Simulation summary

FeRhCo2 (P4/mmm) was studied in PET-OMat-S (machine-learned potential), where its E_form equals 0.03 eV per atom.

Within LDA, Hf2MoSe6 (hafnium molybdenum selenide) (C2/m, #12) (remark: doubtful: it includes the strain energy of another functional's geometry) is found to have an E_form of -0.96 eV per atom.

Within LDA, HfAl3C2N2 (C2/m, #12) (remark: doubtful: it includes the strain energy of another functional's geometry) is found to have an E_form of -0.70 eV per atom.

Within PBEsol, MgCd5ZnTe7 (magnesium cadmium zinc telluride) (R3m, #160) is found to have an E_form of -0.43 eV per atom.

Mn2HgS2Te (Imm2, #44) was studied in MACE-MPA-0 (machine-learned potential) (remark: not the ground state), where its E_form equals -0.34 eV per atom.

Ag5FI4 (I4/mmm, #139) was studied in PET-MAD-S 1.6+D3(BJ) (machine-learned potential), where its E_form equals -0.50 eV per atom.

intermetallic AgCu7 (P-6m2, #187) was studied in PBEsol, where its E_form equals 0.30 eV per atom.

Within PBEsol, Li5NBr2 (Immm, #71) is found to have an E_form of -1.07 eV per atom.